First-principles data

r2SCAN meta-GGA predicts that NaSn2P3 (Cmc21) has a theoretical least direct gap of 1.24 eV.